Computed values

[transition-state theory on RPBE//r²SCAN+rVV10] α-cristobalite SiO₂(101) with 4.9 Q3 silanols (single Si-OH) per nm², reaction Hf-O-H* + SiCl4 → Hf-O-SiCl3* + HCl (next cycle's ligand exchange; following O-H* + HfCl4 → O-HfCl3* + HCl and then O-HfCl3* + H2O → O-HfCl2(OH)* + HCl and then O-HfCl2(OH)* + H2O → O-HfCl(OH)2* + HCl and then O-HfCl(OH)2* + H2O → O-Hf(OH)3* + HCl; the grafted Hf is bonded to one O and one OH of the surface), periodic surface cell, 1.63 nm² (remark: r2SCAN+rVV10 missed its lab check on barriers; this method's largest rise lies between other states): log10 of the rate of crossing the barrier in s⁻¹ (from the gas at 1 Torr, per free site, 100 °C) = -10.1, log10 of the rate of crossing the barrier in s⁻¹ (from the gas at 1 Torr, per free site, 200 °C) = -7.8, log10 of the rate of crossing the barrier in s⁻¹ (from the gas at 1 Torr, per free site, 300 °C) = -6.3, log10 of the rate of crossing the barrier in s⁻¹ (from the gas at 1 Torr, per free site, 400 °C) = -5.2
[transition-state theory on rev-vdW-DF2//r²SCAN+rVV10] Si(110), with one H on each top Si atom, etch step H2O2(g) → H2O (near the surface, with no covalent bond to it) + O (on the site's own Si and its neighbour Si), with the surface's Si-Si parted (the first reaction of H2O2 near the Si-Si back bond of (*Si)(*SiH)SiF2; once the site has reacted with 1 HF), 1.25 nm² cell (remark: r2SCAN+rVV10 missed its lab check on barriers; another bond may react more easily): log10 of the rate of crossing the barrier in s⁻¹ (from the gas at 1 Torr, per free site, 25 °C) = 2.9, log10 of the rate of crossing the barrier in s⁻¹ (from the gas at 1 Torr, per free site, 250 °C) = 2.4, log10 of the rate of crossing the barrier in s⁻¹ (from the gas at 1 Torr, per free site, 600 °C) = 2.3, log10 of the rate constant of crossing the barrier in s⁻¹ (from the adsorbed state, 25 °C) = 8.5, log10 of the rate constant of crossing the barrier in s⁻¹ (from the adsorbed state, 250 °C) = 9.8, log10 of the rate constant of crossing the barrier in s⁻¹ (from the adsorbed state, 600 °C) = 10.4
[transition-state theory on HSE06-D3(BJ)//r²SCAN+rVV10 with a CCSD(T) cluster correction] β-Si3N4(10-10) with 4.5 NH2 and 4.5 NH per nm², etch step (*N)3Si(OH) + H2O(g) → (*N)2Si(OH)2 + *NH (H2O breaking the Si-N back bond, with a neighbouring group of the surface as the proton's relay), 1.32 nm² cell (remark: r2SCAN+rVV10 missed its lab check on barriers): log10 of the rate of crossing the barrier in s⁻¹ (from the gas at 1 Torr, per free site, 25 °C) = -39.2, log10 of the rate of crossing the barrier in s⁻¹ (from the gas at 1 Torr, per free site, 250 °C) = -21.7, log10 of the rate of crossing the barrier in s⁻¹ (from the gas at 1 Torr, per free site, 600 °C) = -12.3, log10 of the rate constant of crossing the barrier in s⁻¹ (from the adsorbed state, 25 °C) = -37.8, log10 of the rate constant of crossing the barrier in s⁻¹ (from the adsorbed state, 250 °C) = -16.5, log10 of the rate constant of crossing the barrier in s⁻¹ (from the adsorbed state, 600 °C) = -5.3
[transition-state theory on r²SCAN+rVV10] adsorbate-free Ge(001)-(2×1), reaction SiF4(g) → SiF3* + F* (dissociative adsorption; the two halves go to the two atoms of one dimer) at whichever two nearby dimer atoms give the lowest path (bare Ge and bare Ge), periodic surface cell, 2.56 nm² (remark: this method missed its lab check on barriers): log10 of the rate of crossing the barrier in s⁻¹ (from the gas at 1 Torr, per free site, 300 °C) = -2.4, log10 of the rate of crossing the barrier in s⁻¹ (from the gas at 1 Torr, per free site, 400 °C) = -1.8, log10 of the rate of crossing the barrier in s⁻¹ (from the gas at 1 Torr, per free site, 500 °C) = -1.3, log10 of the rate constant of crossing the barrier in s⁻¹ (from the adsorbed state, 300 °C) = 5.0, log10 of the rate constant of crossing the barrier in s⁻¹ (from the adsorbed state, 400 °C) = 5.9, log10 of the rate constant of crossing the barrier in s⁻¹ (from the adsorbed state, 500 °C) = 6.6